First-principles data

formula; space group; experiment; functional; bulk modulus B0 [GPa]
Al3ZnSc3Si2; P-62m; -; PET-OMat-S (machine-learned potential); 92
In2AgPSe2; I-4m2; -; optPBE-vdW; 48
Zn2Ge; Fm-3m; -; PET-MAD-S 1.6 (machine-learned potential); 69
MgIn2GeN4; I-42m; -; PET-MAD-S 1.6+D3(BJ) (machine-learned potential); 148
Na2CsSbSeS3; Cm; -; PET-OMat-S (machine-learned potential); 17
AlRhTiMg; F-43m; -; PBEsol; 140
Ti3HfCN3; Pm-3m; -; r2SCAN; 285
ZnBeS2; I-42d; -; SG4; 88
In4PdNiCa2; Amm2; -; MACE-MPA-0 (machine-learned potential); 52
CdRb2FCl3; Immm; -; SevenNet-l3i5 (machine-learned potential); 21
ZnCa3O4; Cmmm; -; PBEsol; 124
SnPt2MgSr; I-4m2; -; PET-MAD-S 1.6 (machine-learned potential); 83
In3As2N; I-4m2; -; PET-OMAD-S (machine-learned potential); 71
Lu2MgO4; Fd-3m; -; PET-OMat-S+D3(BJ) (machine-learned potential); 133
TiPtGe; P63mc; -; HSE06; 156
beta-cristobalite SiO2; I-42d; SiO2 (amorphous): bulk modulus 36 GPa (293 K, vitreous silica aged at 1000 C); PBEsol; 22